Simulation summary

According to DFT (r2SCAN), a neutral vacant rhodium site in Ru4Rh3 [P63/m, #176] (28-atom cell, Ru-rich growth conditions) has an E_form of 2.06 eV.
At the r2SCAN+D3(BJ) level, a neutral vacant indium site in Ag12In6Sn [R-3, #148] (38-atom host supercell) shows a density of states within about 0.4 eV of the Fermi energy of 0.328 states/eV per atom.